[r2SCAN] (103)-oriented anti-ThCr2Si2-type BiGd2O2 surface, terminated by O over Gd2Bi: isotropic surface stress f (tensile positive) = 1.5 N/m
[r2SCAN] Ag5(PO4)Te (P4/nmm), (001) surface, ending in Te over 4 Ag: isotropic surface stress f (tensile positive) = 0.1 N/m
[r2SCAN] TaMo3B2C2 (Amm2), (011) surface, ending in B over B and Ta: work function φ = 4.32 eV
[HSE06] (010)-oriented CaNaAsO4 surface (Pnma), terminated by half a layer of Na over O, from the bulk band edges: VBM depth below vacuum = 7.27 eV
[r2SCAN] (011)-oriented LaP7 surface (P2_1/c), terminated by half a layer of P over 2 P and LaP2: P surface-atom displacement along the outward normal, referenced to the slab center = -0.44 Å
[r2SCAN+rVV10 with HSE06 band edges] HgCuSeBr (Pmma), antisite Hg on the Cu sublattice, in equilibrium with the phases into which the crystal would decompose (remark: further charges may be stable): midgap formation energy = 0.59 eV
[r2SCAN] (111)-oriented Mg6SeS5 surface (C2/m), terminated by Mg2S2 over Mg2SeS, from the bulk band edges: CBM depth below vacuum = 2.37 eV
[r2SCAN with HSE06 band edges] ZnCa5O6 (C2/m), vacancy on the Zn sublattice: number of unpaired electrons (q = -1) = 1, number of unpaired electrons (q = -2) = 0.00